[rigid-ion Morse (force field)] orthorhombic Ba3ZrTi2O9 in Cmmm, +3% uniaxial strain along [100], other dimensions held: energy difference ΔE with respect to the unstrained lattice = 10.90 meV per atom, uniaxial stress σ (positive in tension) = 8.355 GPa
[LAK] orthorhombic Na2CdSiO4 in C222_1: electron effective mass = 0.44 m₀
[PBE] monoclinic HfZr2CN2 in C2/c: DOS within ~0.4 eV of E_F = 0.275 states/eV per atom, ΔE relative to the Imm2 configuration = -1.380 meV per atom
[HSE06@PBE] GaNbC2 in P63mc: calculated bandgap = 1.0 eV
[PET-OMAD-S (machine-learned potential)] monoclinic Mg2GeSiN4 in P2_1, -0.5% biaxial strain in the (010) plane: mean atomic volume = 11 Å^3/atom
[PBEsol] monoclinic AuIn3 in C2/m, -1.5% biaxial strain in the (001) plane: mean atomic volume = 23 Å^3/atom
[AM05] monoclinic In2SiGeO7 in Cm: electron effective mass = 0.30 m₀
[LDA] trigonal Li2Ag4Se3 in P-3m1: mean atomic volume = 18 Å^3/atom
[PBEsol] cubic NaNF6 in Fm-3m (remark: doubtful): static dielectric constant = 8
[PBE] Fe3PdN in Pm-3m, +2.4% biaxial strain in the (001) plane, other dimensions held: average nearest-neighbour interatomic distance = 2.114 Å, shortest N–neighbor distance in the first coordination shell = 1.929 Å, longest center-to-vertex distance in the N coordination polyhedron = 1.975 Å
[rSCAN] AgAuS in Cmcm: reciprocal of the direction-averaged inverse hole effective mass = 0.139 m₀
[LDA] Ti2IrPtSi4 in Pm: shortest Ti–neighbor distance in the first coordination shell = 2.586 Å, longest center-to-vertex distance in the Ti coordination polyhedron = 3.078 Å
[r2SCAN] trigonal TaWSe2Te2 in P3m1 (remark: doubtful: it includes the strain energy of another functional's geometry): formation energy per atom = -0.4 eV/atom
[PBE0@PBE] tetragonal K2SnCl6, -1.5% uniaxial strain along [001]: calculated bandgap = 4.8 eV
[PBEsol] tetragonal YInN2 in I4_1/amd: reciprocal of the direction-averaged inverse hole effective mass = 0.625 m₀
[PET-OMat-S (machine-learned potential)] trigonal Al2NP in P3m1, -3% biaxial strain in the (0001) plane: mean atomic volume = 15 Å^3/atom
[HSEsol] rock-salt LaN in Fm-3m, +3% shear strain between [110] and [001]: calculated smallest direct gap = 0.706 eV
[PBE] tetragonal ScInN2 in P4/mmm (remark: doubtful): reciprocal of the direction-averaged inverse hole effective mass = 0.533 m₀
[HSE06] monoclinic Li4MnCo3O8 in P2/m: magnetization M = 0.4 μB per atom
[PBE] orthorhombic Sr3Ni6P2As4 in Immm: magnetization M = 0.0 μB per atom
[HSE06] trigonal Pb2HgS3 in P-3m1: calculated smallest direct gap = 0.961 eV
[r2SCAN] zinc blende CdSe: unit cell dimension a = 6.126 Å, density = 5.530 g/cc, average nearest-neighbour interatomic distance = 2.653 Å, shortest Cd–neighbor distance in the first coordination shell = 2.653 Å, longest center-to-vertex distance in the Cd coordination polyhedron = 2.653 Å; vs experiment: a = 6.05 Å (β (cubic)), density 5.67 g/cm³ (zincblende)
[rSCAN] Nb5C2N3 in R-3m, at 8 GPa: DOS within ~0.2 eV of E_F = 0.406 states/eV per atom
[PBEsol] orthorhombic Li2Sr2CTe in Pmn2_1, -1.6% uniaxial strain along [100]: longest center-to-vertex distance in the Te coordination polyhedron = 3.347 Å, average transverse strain = 0.534 %